DFT results

r2SCAN predicts that Mg3PdGa3Si2 (P-62m) (remark: metallic, and in good metals electrons carry most of the heat) has a K/G of 2.07, a v_l of 5.39 km s⁻¹, a S-wave velocity V_S of 2.92 km s⁻¹, an average speed of sound of 3.26 km s⁻¹, a Θ_D of 376 K and a minimum lattice thermal conductivity of 0.94 W/(m·K). r2SCAN predicts that Mg3Cu8Sn (R3m) has a bare conduction-electron plasma energy E_p of 5.21 eV, an unscreened plasma energy (minimum over polarisation directions) of 5.06 eV, an energy of the lowest plasmon mode of 12.70 eV, a localised surface plasmon Q factor (−ε_1/ε_2) for 633 nm light of 0.57, a solar-weighted absorptance of an optically thick sample of 28 % and a daylight transmission at 10 nm thickness of 23 %. r2SCAN predicts that BaCu6Sn2 (P4/mmm) has a real part of the dielectric function at 633 nm of -10 and an Im(ε) at 633 nm of 17. r2SCAN+rVV10 shifted to the HSE06 gap predicts that triclinic C₁₁H₁₄ClN₃O₃S (P1̄) has a calculated E_onset − E_g of 0.05 eV, a photon energy at which the direct absorption coefficient reaches 10 μm⁻¹ of 2.76 eV, a direct contribution to the absorption coefficient at 589 nm of 0.00 per μm and an ideal solar cell efficiency η (thickness L = 0.5 μm, direct absorption) of 7.5 %. r2SCAN gives ZnNiOS (P63mc) a K/G of 2.51, a v_l of 5.77 km s⁻¹, a S-wave velocity V_S of 2.94 km s⁻¹, an average speed of sound of 3.30 km s⁻¹, a Θ_D of 411 K and a minimum lattice thermal conductivity of 1.1 W/(m·K). r2SCAN predicts that Mg2MnTiN4 (P2/m) has a Θ_CW of -102 K. r2SCAN gives La2ScRh4Si3 (P-4m2) a mean Bader effective charge Q_B of La of 1.53 e, a mean Bader effective charge Q_B of Sc of 1.46 e, a mean Bader effective charge Q_B of Rh of -1.18 e and a mean Bader effective charge Q_B of Si of 0.06 e. r2SCAN predicts that Ag2UV2Se6 (C2/m) has a N_v at 300 K of 8.3e+19 per cm³, an E(VB) − E(VB−1) in the spin channel of the valence-band maximum of 0.23 eV and an absolute VBM↑–VBM↓ separation of 0.49 eV. r2SCAN gives Ti5NiSn2 (Pm) a calculated E_gap with SO coupling of 0.00 eV. r2SCAN predicts that hexagonal Pr₂Zn₆Ge₃ (P6̄2m) has an average Bader volume of Pr of 21.3 Å3, an average Bader volume of Zn of 16.0 Å3 and an average Bader volume of Ge of 22.6 Å3. r2SCAN predicts that tetragonal ScMg₂Co (P4mm) has a bare conduction-electron plasma energy E_p of 4.24 eV, an unscreened plasma energy (minimum over polarisation directions) of 3.91 eV, an energy of the lowest plasmon mode of 12.54 eV, a localised surface plasmon Q factor (−ε_1/ε_2) for 633 nm light of 0.05, a solar-weighted absorptance of an optically thick sample of 39 % and a daylight transmission at 10 nm thickness of 26 %. r2SCAN predicts that orthorhombic ThCo₂SiC (Cmcm) has a mean Bader effective charge Q_B of Th of 1.97 e, a mean Bader effective charge Q_B of Co of -0.14 e, a mean Bader effective charge Q_B of Si of -0.30 e and a mean Bader effective charge Q_B of C of -1.40 e.